r2SCAN run on Sc₆FeIn₂ [P-62m] finished: mean spins by Hirshfeld partitioning (Fe) = 2.09 μB
r2SCAN run on Zr₂FeRu [P4/mmm] finished: mean spins by Hirshfeld partitioning (Fe) = 1.29 μB
r2SCAN run on Sc6MnSb2 [P-62m] finished: mean spins by Hirshfeld partitioning (Mn) = 3.26 μB
r2SCAN run on Ti₃Fe₂Rh [P4/mmm] finished: mean spins by Hirshfeld partitioning (Fe) = 1.42 μB
r2SCAN run on Ti3TaFe2 [P4/mmm] finished: mean spins by Hirshfeld partitioning (Fe) = 1.01 μB
r2SCAN run on Ti₂CrPt [P4/mmm] finished: mean spins by Hirshfeld partitioning (Cr) = 1.17 μB
r2SCAN run on ScTaFe₂ [P4/mmm] (remark: The state that began with all its spins parallel has lost its moments, and lies 21 meV per spin above this order in r2SCAN, which is far less than parallel spins do in the model. So its spins don't follow the model, and none of these values can be relied on) finished: mean spins by Hirshfeld partitioning (Fe) = 0.99 μB
r2SCAN run on Ti₃VIn₂ [P-3m1] finished: mean spins by Hirshfeld partitioning (V) = 1.98 μB
r2SCAN run on ScZrFeCu [F-43m] finished: mean spins by Hirshfeld partitioning (Fe) = 1.61 μB
r2SCAN run on Sc₃Fe [Cmcm] finished: mean spins by Hirshfeld partitioning (Fe) = 1.77 μB
r2SCAN run on Ti₂CrGe₂ [P4/mbm] finished: mean spins by Hirshfeld partitioning (Cr) = 2.59 μB
r2SCAN run on HfZrCoCu [Amm2] finished: mean spins by Hirshfeld partitioning (Co) = 0.99 μB
r2SCAN run on Er₂FeSi₂ [C2/m] finished: mean spins by Hirshfeld partitioning (Fe) = 2.23 μB
r2SCAN run on TaCoNiPt [Pmmm] (remark: The state that began with all its spins parallel has lost its moments, and lies 11 meV per spin above this order in r2SCAN, which is far less than parallel spins do in the model. So its spins don't follow the model, and none of these values can be relied on) finished: mean spins by Hirshfeld partitioning (Co) = 0.88 μB
r2SCAN run on NbVZn4 [F-43m] finished: mean spins by Hirshfeld partitioning (V) = 1.53 μB
r2SCAN run on CrRu₆Ga₅ [Cmmm] finished: mean spins by Hirshfeld partitioning (Cr) = 2.48 μB